Computed values

* RuH(PF₃)₃ on the Al/Ru-terminated (110) surface of RuAl: RPBE//rev-vdW-DF2 (remark: the same calculation in rev-vdW-DF2 missed its lab check; some starts fell apart, so it may be short-lived) formation energy taking Ru(s), HF(g), PH₃(g) and H₂(g) as the reference states -5.07 eV
* diamond(111), with one H on each top C atom, ordered monolayer of the alkene C14H28 (C-H* + R-CH=CH2 → C-CH2CH2R*, R = dodecyl), 5.21 molecules per nm², 2 per cell: rev-vdW-DF2 (remark: this kind of calculation missed its lab check) adlayer thickness from the outermost atom of the uncoated surface to that of the adsorbates, disregarding hydrogen 17.0 Å
* wurtzite AlN with 12.5% Mg on the cation sublattice compensated by V_N on 4.17% of N sites, stress-free, one Al₄₂Mg₆N₄₆ SQS, homogeneous ferroelectric reversal along the path through the layered-hexagonal nonpolar reference: r2SCAN+rVV10 (remark: not checked against measurements) polarisation switching barrier 146.8 meV per formula unit, energy of the switched state relative to the initial state, with the dopant sites unchanged 11.7 meV per formula unit
* hydroxyl-covered monoclinic ZrO₂(-111) with a bridging OH density of 4.5 × 10¹⁴ cm⁻², C atom (bonded to 3 H and C) of intact adsorbed Pt(MeCp)Me3, 0.75 nm⁻² coverage: PBEsol ΔSCF on r2SCAN+rVV10 geometries (remark: not checked against measurements) core-level C 1s binding-energy shift (relative to C bonded to 3 H and C in gaseous Pt(MeCp)Me3) -0.91 eV